Simulation summary

PET-OMat-S+D3(BJ) (machine-learned potential) predicts that rhombohedral NaRuO2 in R-3m (under uniaxial strain of -4.5% in the [0001] direction, other dimensions fixed) (remark: without LO-TO splitting) has a highest-frequency Γ mode without LO–TO splitting of 511 cm-1.
MACE-MPA-0 (machine-learned potential) predicts that Sc2ZrN2S2 in P-6m2 (on the lattice of In2ZrN2S2) (remark: without LO-TO splitting) has a highest-frequency Γ mode without LO–TO splitting of 467 cm-1.